A Sn substitutional on In in monoclinic Ag$_{2}$InSe$_{2}$S [Cc] (site fraction 1/6) was studied in r²SCAN, where its substitution energy E$_{sub}$ equals 0.13 eV.
Within TPSS, a Ge substitutional on Ta in wolframite InTaO$_{4}$ [P2/c] (site fraction 1/4) (remark: doubtful: it includes the strain energy of another functional's geometry) is found to have a substitution energy E$_{sub}$ of 6.62 eV.
Within PET-OMat-S (machine-learned potential), Cd substituting for Al (site 5 of 5) in CoNiCu3Al5 [P4mm] (1 in 20) is found to have a substitution energy E$_{sub}$ of 1.09 eV.
Within r²SCAN, Cd substituting for Mg in MgPtAgGa [F-43m] (1 in 8) is found to have a substitution energy E$_{sub}$ of 0.99 eV.
B substituting for C in Sc8C3Se3O [R-3m] (1 in 6) was studied in r²SCAN, where its substitution energy E$_{sub}$ equals 1.20 eV.
Within r²SCAN+rVV10, a Sn substitutional on Ni in ε-Ni$_{3}$N (site fraction 1/18) (remark: doubtful: it includes the strain energy of another functional's geometry) is found to have a substitution energy E$_{sub}$ of 1.61 eV.
A Ti substitutional on Zr in tetragonal zirconium silver selenide (Zr$_{2}$AgSe$_{4}$) [I4$_{1}$/amd] (site fraction 1/8) was studied in GGA-PBEsol, where its substitution energy E$_{sub}$ equals 0.66 eV.
Ti substituting for V in rutile VO2 [P42/mnm] (1 in 8) was studied in HSE (remark: doubtful: the cells may be in different spin or electronic states, so their differences needn't come from the stated change), where its substitution energy E$_{sub}$ equals -2.46 eV.
A Na substitutional on Ca (site 2 of 2) in monoclinic calcium scandium silver telluride (Ca$_{2}$ScAgTe$_{4}$) [P2/m] (site fraction 1/8) was studied in vdW-DF-C09 (remark: doubtful: it includes the strain energy of another functional's geometry), where its substitution energy E$_{sub}$ equals 1.97 eV.
Within vdW-DF3-opt2, a Pb substitutional on Ag in 2H-AgAlO$_{2}$ (site fraction 1/8) is found to have a substitution energy E$_{sub}$ of 0.35 eV.
Within LAK, a Ga substitutional on Cd in tetragonal CdGeN$_{2}$ [I$\bar{4}$2d] (site fraction 1/10) (remark: doubtful: it includes the strain energy of another functional's geometry) is found to have a substitution energy E$_{sub}$ of 0.23 eV.
An Al substitutional on Zn in tetragonal ordered Mg$_{0.5}$Zn$_{0.5}$Sc [P4mm] (site fraction 1/8) was studied in GGA-PBEsol, where its substitution energy E$_{sub}$ equals -0.09 eV.
Within r²SCAN, a P substitutional on O in spinel GeCu$_{2}$O$_{4}$ [I4$_{1}$/amd] (site fraction 1/16) is found to have a substitution energy E$_{sub}$ of 4.25 eV.
Within r²SCAN, a Pt substitutional on Ir in rhombohedral RuIrNi$_{2}$Al$_{4}$ intermetallic [R$\bar{3}$m] (site fraction 1/4) is found to have a substitution energy E$_{sub}$ of -0.03 eV.
Within MACE-MPA-0 (machine-learned potential), a Te substitutional on P (site 5 of 5) in triclinic Ga$_{5}$AlP$_{5}$As [P1] (site fraction 1/10) is found to have a substitution energy E$_{sub}$ of 0.70 eV.
Within r²SCAN, Au substituting for Rh in V6RhGa [Pm-3] (1 in 4) is found to have a substitution energy E$_{sub}$ of 1.15 eV.
Within SOGGA, a Zn substitutional on Cu in tetragonal hafnium copper arsenide (Hf$_{2}$CuAs$_{4}$) [P$\bar{4}$m2] (site fraction 1/4) (remark: doubtful: it includes the strain energy of another functional's geometry) is found to have a substitution energy E$_{sub}$ of 0.43 eV.
Within LDA, a Sn substitutional on Al in rhombohedral CdAlAsSe [R3m] (site fraction 1/7) (remark: doubtful: it includes the strain energy of another functional's geometry) is found to have a substitution energy E$_{sub}$ of 1.72 eV.
Cd substituting for Zn (next to 4 Te) in Hg2Zn2STe3 [Cm] (1 in 8) was studied in r²SCAN, where its substitution energy E$_{sub}$ equals 0.17 eV.
Within r²SCAN+SOC, an Au substitutional on Cu (site 2 of 2) in tetragonal PtCu$_{3}$ intermetallic [I4/mmm] (site fraction 1/24) (remark: doubtful: it includes the strain energy of another functional's geometry) is found to have a substitution energy E$_{sub}$ of 0.37 eV.
Within r²SCAN, Re substituting for W (next to 8 W) in W3Mo [Fm-3m] (1 in 24) is found to have a substitution energy E$_{sub}$ of -0.01 eV.
Bi substituting for Sb in VSbO5 [C2/c] (1 in 4) was studied in r²SCAN+D3(BJ)-ATM, where its substitution energy E$_{sub}$ equals 2.59 eV.
Within MS1, a Zn substitutional on Zr in scheelite ZrGeO$_{4}$ (site fraction 1/8) (remark: doubtful: it includes the strain energy of another functional's geometry) is found to have a substitution energy E$_{sub}$ of 11.51 eV.
An In substitutional on Ga in tetragonal lanthanum rhodium gallium germanide (LaRh$_{2}$GaGe) [I4mm] (site fraction 1/5) was studied in BLYP (remark: doubtful: it includes the strain energy of another functional's geometry), where its substitution energy E$_{sub}$ equals 0.93 eV.